crystal & symmetry & functional & conduction-band effective mass [m_e] \\
\hline
orthorhombic BiCd$_2$Li$_4$Mg$_2$Sb$_3$ & Fmm2 & DFT (r2SCAN) & 0.11 \\
monoclinic Br$_3$I$_2$In$_5$ & C2/m & DFT (LDA) & 0.19 \\
monoclinic AuGaSTe & Cc & hybrid DFT (HSE06) & 0.34 \\
tetragonal Al$_2$S$_4$Sr & I422 & DFT (r2SCAN) & 0.58 \\